Simulation summary

monoclinic WTlRbO4 [C2/c] was studied in DFT-r2SCAN, where its energy of formation equals -2.06 eV per atom.

trigonal ZrVO7P [P-3] was studied in DFT-PBEsol, where its energy of formation equals -2.72 eV per atom.

Within DFT-r2SCAN, monoclinic TaCuLi2O4 [P2/c] is found to have an energy of formation of -2.24 eV per atom.

orthorhombic VTa2SiC [Cmcm] was studied in DFT-r2SCAN, where its share of sunlight that a flat surface absorbs equals 44 %, its plasmonic quality −ε1/ε2 at 450 nm equals 0.00, its reflectance at 450 nm equals 48 % and its contrast of the reflectance between polarisations at 450 nm equals 2 points.

Within DFT-r2SCAN, hexagonal CuTiSb [P6_3/mmc] is found to have a theoretical band gap of 0.00 eV.

tetragonal Bi2AcNaTe [P4/nmm] was studied in DFT-r2SCAN, where its least plasma energy over polarisations equals 1.15 eV.

tetragonal Zn4CaO5 [I-4] was studied in DFT-r2SCAN, where its volume equals 12.7 Å³ per atom.

vacancy-ordered double perovskite cesium hafnium chloride was studied in DFT-r2SCAN, where its electronic permittivity equals 2.88.